Computed values

According to r2SCAN meta-GGA, CuCrSnS₄ (Imma) has a B/G ratio of 1.93, a longitudinal acoustic velocity of 5.71 km s⁻¹, a S-wave velocity VS of 3.16 km s⁻¹, an average sound velocity of 3.52 km s⁻¹, a θ_Debye of 394 K and an amorphous limit of the lattice thermal conductivity of 0.94 W m⁻¹ K⁻¹.
At the r2SCAN meta-GGA level, LuRhGe (Pnma) (remark: metallic, and in good metals electrons carry most of the heat) shows a B/G ratio of 2.13, a longitudinal acoustic velocity of 4.54 km s⁻¹, a S-wave velocity VS of 2.44 km s⁻¹, an average sound velocity of 2.73 km s⁻¹, a θ_Debye of 311 K and an amorphous limit of the lattice thermal conductivity of 0.77 W m⁻¹ K⁻¹.
At the r2SCAN meta-GGA level, Sc2MgPd4Zn (R-3m) (remark: metallic, and in good metals electrons carry most of the heat) shows a B/G ratio of 4.60, a longitudinal acoustic velocity of 4.51 km s⁻¹, a S-wave velocity VS of 1.85 km s⁻¹, an average sound velocity of 2.10 km s⁻¹, a θ_Debye of 246 K and an amorphous limit of the lattice thermal conductivity of 0.71 W m⁻¹ K⁻¹.
According to r2SCAN meta-GGA, Y₄Rh₇Ga₆ (Im3̄m) (remark: metallic, and in good metals electrons carry most of the heat) has a B/G ratio of 2.29, a longitudinal acoustic velocity of 4.91 km s⁻¹, a S-wave velocity VS of 2.58 km s⁻¹, an average sound velocity of 2.88 km s⁻¹, a θ_Debye of 332 K and an amorphous limit of the lattice thermal conductivity of 0.84 W m⁻¹ K⁻¹.
According to r2SCAN meta-GGA, La₆C₂NF₃ (C2/m) (remark: metallic, and in good metals electrons carry most of the heat) has a B/G ratio of 1.89, a longitudinal acoustic velocity of 4.60 km s⁻¹, a S-wave velocity VS of 2.56 km s⁻¹, an average sound velocity of 2.85 km s⁻¹, a θ_Debye of 317 K and an amorphous limit of the lattice thermal conductivity of 0.76 W m⁻¹ K⁻¹.
According to r2SCAN meta-GGA, Pd₅AgZn₄ (P4/mmm) (remark: metallic, and in good metals electrons carry most of the heat) has a B/G ratio of 2.91, a longitudinal acoustic velocity of 4.65 km s⁻¹, a S-wave velocity VS of 2.26 km s⁻¹, an average sound velocity of 2.53 km s⁻¹, a θ_Debye of 311 K and an amorphous limit of the lattice thermal conductivity of 0.86 W m⁻¹ K⁻¹.
According to r2SCAN meta-GGA, Ca₄Rh₂Zn₃ (C2/m) (remark: metallic, and in good metals electrons carry most of the heat) has a B/G ratio of 2.07, a longitudinal acoustic velocity of 4.05 km s⁻¹, a S-wave velocity VS of 2.20 km s⁻¹, an average sound velocity of 2.45 km s⁻¹, a θ_Debye of 256 K and an amorphous limit of the lattice thermal conductivity of 0.58 W m⁻¹ K⁻¹.
At the r2SCAN meta-GGA level, YZn₆Ga₆ (Immm) (remark: metallic, and in good metals electrons carry most of the heat) shows a B/G ratio of 5.05, a longitudinal acoustic velocity of 3.76 km s⁻¹, a S-wave velocity VS of 1.49 km s⁻¹, an average sound velocity of 1.69 km s⁻¹, a θ_Debye of 197 K and an amorphous limit of the lattice thermal conductivity of 0.57 W m⁻¹ K⁻¹.
According to r2SCAN meta-GGA, Mg₁₄NbCu (P6̄m2) (remark: metallic, and in good metals electrons carry most of the heat) has a B/G ratio of 1.74, a longitudinal acoustic velocity of 5.63 km s⁻¹, a S-wave velocity VS of 3.21 km s⁻¹, an average sound velocity of 3.57 km s⁻¹, a θ_Debye of 386 K and an amorphous limit of the lattice thermal conductivity of 0.88 W m⁻¹ K⁻¹.
According to r2SCAN+rVV10, C₁₅H₁₂BrNO (P2₁) has a B/G ratio of 2.50, a longitudinal acoustic velocity of 3.37 km s⁻¹, a S-wave velocity VS of 1.72 km s⁻¹, an average sound velocity of 1.93 km s⁻¹, a θ_Debye of 266 K and an amorphous limit of the lattice thermal conductivity of 0.82 W m⁻¹ K⁻¹.
According to r2SCAN+rVV10, Ni2VSe4 (P-42m) (remark: metallic, and in good metals electrons carry most of the heat) has a B/G ratio of 2.00, a longitudinal acoustic velocity of 2.96 km s⁻¹, a S-wave velocity VS of 1.62 km s⁻¹, an average sound velocity of 1.81 km s⁻¹, a θ_Debye of 191 K and an amorphous limit of the lattice thermal conductivity of 0.43 W m⁻¹ K⁻¹.
At the r2SCAN+rVV10 level, Bi2Sb2S3 (R-3m) shows a B/G ratio of 1.73, a longitudinal acoustic velocity of 3.11 km s⁻¹, a S-wave velocity VS of 1.78 km s⁻¹, an average sound velocity of 1.98 km s⁻¹, a θ_Debye of 194 K and an amorphous limit of the lattice thermal conductivity of 0.40 W m⁻¹ K⁻¹.
According to r2SCAN meta-GGA, CaCu2Ga5 (Immm) (remark: metallic, and in good metals electrons carry most of the heat) has a B/G ratio of 1.84, a longitudinal acoustic velocity of 4.61 km s⁻¹, a S-wave velocity VS of 2.59 km s⁻¹, an average sound velocity of 2.88 km s⁻¹, a θ_Debye of 333 K and an amorphous limit of the lattice thermal conductivity of 0.82 W m⁻¹ K⁻¹.
At the r2SCAN meta-GGA level, FeCo6Pt (C2/m) (remark: metallic, and in good metals electrons carry most of the heat) shows a B/G ratio of 2.68, a longitudinal acoustic velocity of 5.31 km s⁻¹, a S-wave velocity VS of 2.65 km s⁻¹, an average sound velocity of 2.97 km s⁻¹, a θ_Debye of 391 K and an amorphous limit of the lattice thermal conductivity of 1.1 W m⁻¹ K⁻¹.
At the r2SCAN meta-GGA level, Sr₃PtCu (P2₁/m) (remark: metallic, and in good metals electrons carry most of the heat) shows a B/G ratio of 1.87, a longitudinal acoustic velocity of 2.91 km s⁻¹, a S-wave velocity VS of 1.63 km s⁻¹, an average sound velocity of 1.81 km s⁻¹, a θ_Debye of 168 K and an amorphous limit of the lattice thermal conductivity of 0.33 W m⁻¹ K⁻¹.
According to r2SCAN+rVV10, CuPtS4 (C2/c) has a B/G ratio of 1.59, a longitudinal acoustic velocity of 3.34 km s⁻¹, a S-wave velocity VS of 1.95 km s⁻¹, an average sound velocity of 2.16 km s⁻¹, a θ_Debye of 231 K and an amorphous limit of the lattice thermal conductivity of 0.52 W m⁻¹ K⁻¹.